Calculated properties

Q: What does harmonic transition-state theory on r2SCAN+rVV10//rev-vdW-DF2 give for the reaction Al(Me-amd)(C2H5)2* → Al(Me-amd)(C2H5)* + C2H5* on Al-terminated RuAl(100) (Me-amd: N,N'-dimethylacetamidinate) (remark: the same calculation in rev-vdW-DF2 missed its lab check on barriers)?
A: The reactive sticking coefficient at 300 °C (log10) is -0.5.

Task: estimate the harmonic transition-state theory on rev-vdW-DF2 result for the reaction NiCp2* → Ni(Cp)* + (Cp)* on Ni/Si-terminated NiSi(111) precovered with 3.9 I per nm² (1.54 nm² surface supercell) (remark: this method missed its lab check on clean surfaces' barriers; the layer rearranges into a higher form than its reference, and a lower one may exist; any barrier to entering the layer is left out; DFT didn't follow the whole path; may be too fast, as any rise to the separated fragments isn't counted).
Answer: decadic logarithm of the reactive sticking coefficient at 300 °C in the absence of blocking by the layer -4.3

Task: estimate the harmonic transition-state theory on r2SCAN+rVV10//rev-vdW-DF2 result for Ru(dmbd)(CO)3(ads) → Ru(CH3C(CH2)C(CH2)CH2)(CO)3(ads) + H(ads) on Ru(10-15) bearing 5.9 NH per square nanometre (1.69 nm² cell, dmbd: 2,3-dimethylbutadiene) (remark: the same calculation in rev-vdW-DF2 missed its lab check on clean surfaces' barriers; the barrier may be far too high, as the path may not begin at the reactant's lowest pose; the layer rearranges into a higher form than its reference, and a lower one may exist; the search may have missed a lower arrangement of the layer; may be too fast, as any rise to the separated fragments isn't counted; further bonds break past the saddle).
Answer: decadic logarithm of the reactive sticking coefficient at 300 °C in the absence of blocking by the layer 0.0

Q: What does harmonic transition-state theory on r2SCAN+rVV10//rev-vdW-DF2 give for *BH3 → *BH2 + *H on N(CH3)2*-precovered Mo(110), 4.5 N(CH3)2* nm⁻² (1.12 nm² surface supercell) (remark: the same calculation in rev-vdW-DF2 missed its lab check on clean surfaces' barriers; the layer rearranges into a higher form than its reference, and a lower one may exist; any barrier to entering the layer is left out)?
A: The decadic logarithm of the reactive sticking coefficient at 300 °C in the absence of blocking by the layer is 0.0.